Computed values

1. Li2PtH2 (space group Immm): r2SCAN meta-GGA frequency of the highest optical mode at q = 0 neglecting LO–TO splitting 2118 cm-1, wavenumber of the softest optical phonon 286 cm-1, H vibrational wavenumber (in phase with its own images) 1208 cm-1
2. Na2TaSbO6 (space group P21/m, No. 11): r2SCAN meta-GGA atomic volume 12 Å3/atom
3. CdSnSiO5 (space group C2/c, No. 15): HSE06 hybrid DFT atomic volume 12 Å3/atom
4. BiBr (space group C2/m): r²SCAN+rVV10 (remark: without LO-TO splitting) highest-frequency Γ mode without LO–TO splitting 145 cm-1